Calculated properties

Crystal	Space group	Case	Method	Remark	E_surf [J m⁻²]
orthorhombic Sn7Y3(100)	Cmmm	d_slab = 6.5 Å	r2SCAN	doubtful: the cells may differ in a second way, such as a distortion that only some of them made, so their differences needn't come from the stated change	0.89
tetragonal InPd2Y2(100)	P4/mbm	d_slab = 7.7 Å	PET-OMat-S (machine-learned potential)	-	1.16
tetragonal Zn2AuY3(110)	P4/mmm	d_slab = 5.0 Å	r2SCAN	-	1.18
orthorhombic NiCo3(100)	Pmmn	d_slab = 7.9 Å	r2SCAN	doubtful: it includes the strain energy of another functional's geometry	2.29
Hf2CoAu	P21/m	(100) surface, 10.0 Å film	r2SCAN	-	1.82
monoclinic AlCuSSe(010)	Cc	d_slab = 15.3 Å	PBEsol	-	0.53
cubic UGe3(111)	Pm-3m	d_slab = 7.2 Å	mBEEF	doubtful: it includes the strain energy of another functional's geometry	1.31
tetragonal LaCa4Se5(100)	I4/mmm	d_slab = 8.3 Å	PBEsol	-	0.88
rhombohedral ZnRh2Sr(11-20)	R-3m	d_slab = 10.9 Å	PBEsol	-	1.34
K2CuVSe4	Fddd	(100) surface, 4.2 Å film	PET-OMat-S (machine-learned potential)	-	0.70
Sr4Mg3	I4/mmm	(101) surface, 8.1 Å film	r²SCAN+D3(BJ)-ATM+SOC	doubtful: it includes the strain energy of another functional's geometry	0.58
tetragonal InNi2Lu2(100)	P4/mbm	d_slab = 3.6 Å	PBEsol	-	1.49
thortveitite-type Ca2As2O7	C2/m	(110) surface, 5.5 Å film	PBEsol	doubtful: the cells may differ in a second way, such as a distortion that only some of them made, so their differences needn't come from the stated change	0.65
Ti4CO	I41md	(110) surface, 4.9 Å film	r2SCAN	-	2.71
tetragonal CuCa3N2O(110)	P4/mmm	d_slab = 12.3 Å	r2SCAN	-	0.74
post-perovskite magnesium metagermanate(110)	Cmcm	d_slab = 8.1 Å	SevenNet-0 (machine-learned potential)	-	1.28